Task: estimate the r2SCAN meta-GGA result for V_O + N near the interface of a-HfO₂ on a-InGa₃Zn₂O₈ (at a depth of 1.0 Å in amorphous HfO₂ from interface 1) (remark: one site in one model; the defect moves or rebonds away from this site; includes a wider rearrangement of the stack; the same calculation in HSE06 missed its lab check).
Answer: thermodynamic charge-state transition energy (+5/+4) measured from the valence band top of amorphous InGa₃Zn₂O₈ 1.26 eV and thermodynamic charge-state transition energy (+4/-1) measured from the valence band top of amorphous InGa₃Zn₂O₈ 1.55 eV

Task: estimate the DD-PBE0 result for the N_O defect in a-In-Zn-O (In/Zn = 5/1) (at an O site with original In–O bond lengths of 2.05, 2.09 and 2.09 Å) (remark: a learned potential made the glass; not checked against measurements, and a related check on crystals missed; one site in one model; may include the glass's own relaxation; includes a lasting rearrangement of the glass).
Answer: Ec − ε(1-/1+) 0.61 eV and ε(1-/1+) − Ev 1.78 eV